MnSeO₅ [No. 15] / PBE+U / E_form -1.26 eV/atom
zincblende PbTe / r2SCAN+rVV10 / theoretical VBM–CBM gap 0.64 eV; vs experimental value: PbTe (phase not stated): band gap = 0.3 eV (thermal gap from high-temperature conductivity, approximate, intrinsic conductivity slope)
Ti₂CaBaO₆ [No. 123], biaxial ε_∥ = -2.4%, (110) plane / LDA / unit-cell parameter a 3.865 Å / c-axis lattice parameter 7.554 Å / mass density 5.435 g cm⁻³ / average nearest-neighbour interatomic distance 2.049 Å / min. Ba–1NN distance 2.678 Å / longest center-to-vertex distance in the Ba coordination polyhedron 2.788 Å
CoMnSc [No. 74] / PBEsol (remark: not the ground state) / N(E) within ~0.2 eV of E_F 0.934 states/eV per atom / electron spin polarization in an energy window around E_F 7.22 % / highest spin moment of any atom 0.868 Bohr magnetons
Fe₂CaSi₄O₁₂ [No. 5] / MACE-MPA-0 (machine-learned potential) (remark: not the ground state) / volume 11.8 Å³/atom
Ga₃Au [No. 225] / PBEsol (remark: doubtful: it includes the strain energy of another functional's geometry) / E_form -0.03 eV/atom
SrSnO3 [Imma], +0.8% uniaxial strain along [100] / PET-OMat-S (machine-learned potential) / elastic strain energy 0.563 meV/atom / applied uniaxial stress (σ > 0 for tension) 1.633 GPa
Cu₃Co₂ [No. 166], biaxial ε_∥ = +1.5%, (0001) plane / MACE-MPA-0 (machine-learned potential) / volume 11.7 Å³/atom
MgTe [No. 181] / HSE06@PBE / theoretical VBM–CBM gap 2.40 eV; vs experimental value: MgTe (phase not stated): band gap = 3.49 eV
MoZrC₂ [No. 166] / optB88-vdW / volume 11.6 Å³/atom
WSSe [No. 156] / rev-vdW-DF2 / bulk elastic modulus 48 GPa
Ti₂ZrHfO₈ [No. 21], biaxial ε_∥ = -2%, (100) plane / r2SCAN (remark: doubtful) / average electron effective mass 0.79 mₑ